{"compound": "orthorhombic NbWS4", "space_group": "Pmma", "system": "sheet, layer count 1", "method": "r²SCAN+D3(BJ)", "mean distance to the nearest neighbour [Å]": 2.419, "height between the outermost atoms [Å]": 3.124, "lattice constant a [Å]": 3.263, "lattice constant b [Å]": 5.664}
{"compound": "trigonal MgYAg", "space_group": "P31m", "system": "Au-for-Ag substitution (9-fold site), 1/9 substitution", "method": "DFT-PBEsol", "substitution energy [eV]": -1.26}
{"compound": "cubic B4SbP3", "space_group": "P-43m", "method": "PET-OMat-S+D3(BJ) (machine-learned potential)", "highest zone-centre vibration of the computed cell [cm⁻¹]": 785.9, "energy of mixing from BP and BSb in the F-43m structure [meV/atom]": 120.6}
{"compound": "trigonal ZrSiC2", "space_group": "P3m1", "system": "neutral vacancy on the Zr sublattice (site 2 of 3), pure-element reservoirs, 36-atom supercell", "method": "DFT-PBEsol", "formation energy [eV]": 7.14}